| crystal | system | theory | remark | result |
|---|---|---|---|---|
| amorphous InGaZnO4 of low density (5.53 g/cm³) | O atom (bonded to 3 In and 1 Zn; 3.79 Å from the defect) at an O vacancy holding two H (charge +2; as one H on metal and a hydroxyl; the missing O was bonded to 1 In, 1 Ga and 1 Zn; nearest metals Zn at 1.9 Å, In at 2.1 Å, Ga at 2.7 Å, Zn at 3.4 Å and Zn at 3.4 Å) | HSE06 on r2SCAN geometries | such values missed their lab check; a learned potential made the glass | quadrupole coupling C_Q of ¹⁷O 2.45 MHz |
| the gas-phase reaction AgEt → Ag + Et | - | a collision-limit estimate on PBE0-D3(BJ) | not checked against measurements | log10 of an upper bound on the high-pressure rate constant in s⁻¹ (200 °C) 0.3; log10 of an upper bound on the high-pressure rate constant in s⁻¹ (300 °C) 3.1; log10 of an upper bound on the high-pressure rate constant in s⁻¹ (400 °C) 5.1 |
| TaNI* dissociation into TaI* and N* on the N-terminated ε-TaN(10-11) surface | - | optB88-vdW//rev-vdW-DF2 | this method puts whole depositions too far uphill | reaction energy (each species adsorbed separately) 0.91 eV |
| Na in place of Pb at the 180° domain wall on (100) in tetragonal PbTiO3 | with a and b clamped to SrTiO3, charge -1, defect at (0, 0, 0) of the non-polar parent's cell, one defect per 65 Å² of wall | PBEsol on r2SCAN+rVV10 geometries | not checked against measurements; uncorrected for its images' field, which can attract the wall | binding energy to the wall (positive if they attract) 0.103 eV; size of its energy difference between the two domains 0.000 eV |
| Pca2_1 ZrO2:Si with 6.25% Si on the cation sublattice and 1.56% uncompensated O vacancies on the O sublattice | mechanically free, single Zr30Si2O63 SQS, monodomain, long axis as 1, polarization as 3, sign of P taken from the fluorite reference | LDA | not checked against measurements | piezoelectric constant d33 -3.6 pm/V; piezoelectric constant d31 -0.8 pm/V; piezoelectric constant d32 -1.8 pm/V; piezoelectric constant d15 -1.4 pm/V; piezoelectric constant d24 13.3 pm/V; piezoelectric constant d33,f of a clamped film (along c) -4.53 pm/V |
| gaseous (tert-butylimido)tris(diethylamido)tantalum (Ta(NtBu)(NEt2)3) | Ta atom (bonded to 4 N), isolated molecule | HSE06 ΔSCF on r2SCAN+rVV10 geometries | its lab check passed, but lacked some of these elements; its calibration, in a metal, may not carry over; less sure for a transition metal in a compound | core-level Ta 4f7/2 binding energy (from the vacuum level, calibrated to one measured line) 28.72 eV |
| the gas-phase dissociation SiMe2(SiMe3) → SiMe(SiMe3) + CH3 | - | PBE0-D3(BJ)//ωB97X-D3(BJ) | not checked against measurements | bond dissociation energy at 0 K 3.08 eV |
| SiO2 on the polar faces of 4H-SiC (model 4) | C atom (bonded to 3 C at 1.63 to 1.64 Å and 1 Cl at 1.79 Å; bonded to the added Cl; 0.9 Å into the 4H-SiC from the interface at the Si face (0001) of 4H-SiC) at a C dangling bond (backed by three C, a C on a Si site of the top layer) with added Cl (charge 0; at the interface at the Si face (0001) of 4H-SiC) in a stack | r2SCAN ΔSCF on HSE06 geometries | atoms' shifts narrowly missed their lab check; one small model of the interface | core-level C 1s binding-energy shift (relative to the same atom without the defect) 1.31 eV |
| hydroxylated wurtzite ZnO(0001) (5.6 bridging OH nm⁻²) | reaction O-H* + GaMe3 → O-GaMe2* + CH4 (first ligand exchange), surface cell area 1.08 nm² | transition-state theory on ωB97M-V//r2SCAN+rVV10 | r2SCAN+rVV10 missed its lab check on barriers; a more strongly bound state lies off this path; the polar slab has an unscreened field | log10 of the rate constant of crossing the barrier in s⁻¹ (from the adsorbed state, 100 °C) -5.0; log10 of the rate constant of crossing the barrier in s⁻¹ (from the adsorbed state, 200 °C) -1.3; log10 of the rate constant of crossing the barrier in s⁻¹ (from the adsorbed state, 300 °C) 1.1; log10 of the rate constant of crossing the barrier in s⁻¹ (from the adsorbed state, 400 °C) 2.8 |
| a-Al2O3 slab with 7.2 surface OH per nm² | reaction [C4H10O3Si]H* + MoO2Cl2 → [C4H10O3Si]MoO2Cl* + HCl at a full inhibitor layer of butyltrihydroxysilane (bound by Si(nBu)(OH)3 + OH* → SiC4H11O3* + H2O; 3.6 per nm²), 1.11 nm² supercell, gas pressure 10 Pa | transition-state theory on r2SCAN+rVV10 | not checked against measurements; an unconfirmed saddle; one patch of a glass that a learned potential made; the slab has a lower form; with estimated vibrations | log10 of the net rate per site in s⁻¹, ignoring competing reactions (250 °C) 0.1; log10 of the net rate per site in s⁻¹, ignoring competing reactions (400 °C) 0.0; log10 of the net rate per site in s⁻¹, ignoring competing reactions (550 °C) 0.0 |
| amorphous In2O3 | O atom (neighbours In at 2.03 Å (which has 4 O), In at 2.08 Å (6 O), In at 2.09 Å (5 O); 2.72 Å from the defect) at an O vacancy holding one H (charge +1; as H on metal; the missing O was bonded to 4 In; nearest metals In at 2.0 Å, In at 2.1 Å, In at 2.4 Å, In at 2.4 Å and In at 3.7 Å) | HSE06 on r2SCAN geometries | such values missed their lab check; a learned potential made the glass | quadrupole coupling C_Q of ¹⁷O 5.15 MHz; field-gradient asymmetry η 0.57 |
| silicon | point defect H(Si) | HSE06 | this method missed its lab check | highest stable charge 1 e |
| gas-phase reaction HfCl3(NC4H8) → HfCl3 + NC4H8 | NC4H8: pyrrolidino | CCSD(T)//PBE0-D3(BJ) | not checked against measurements | bond dissociation enthalpy at 298 K 406.1 kJ/mol |
| Ru(0001), with a quarter layer of O in hcp hollows (2×2) | C atom (in C2H6N; bonded to 3 H and N; C-N 1.47 Å) of the adsorbed product of the step SiMe3(NMe2) → SiMe3* + NMe2*, coverage 0.99 per nm² | RPBE ΔSCF on r2SCAN+rVV10 geometries | not checked against measurements; the product may have lower forms | core-level C 1s binding-energy shift (relative to C bonded to 3 H and N in gaseous SiMe3(NMe2), after adding the adsorbate-free surface's work function) -0.90 eV |
| dissociation of Ru(cyclo[CCHCHCHCH])* into Ru* and cyclo[CCHCHCHCH]* on the Al-terminated RuAl(100) surface | - | harmonic transition-state theory on RPBE//rev-vdW-DF2 | DFT didn't follow the whole path | log10 of the forward rate constant in s⁻¹ (200 °C) 0.4; log10 of the forward rate constant in s⁻¹ (300 °C) 2.7; log10 of the forward rate constant in s⁻¹ (400 °C) 4.3; log10 of the backward rate constant in s⁻¹ (300 °C, per site at unit coverages) 8.3 |
| tetragonal P42/nmc HfO2 with Yb substituting 12.5% of the cation sites and charge-compensating vacancies on 3.12% of the O sites | fully relaxed Hf28Yb4O62 supercell, one special quasi-random structure | HSE06 | the same calculation in r2SCAN+rVV10 missed its lab check; the tetragonal cell is distorted, and is tetragonal only on average; the cell is held, and may deform if free; nearer to cubic than to tetragonal | mean static permittivity (at fixed strain) 26.2; lowest principal static permittivity (at fixed strain) 23.8; middle principal static permittivity (at fixed strain) 26.2; highest principal static permittivity (at fixed strain) 28.6 |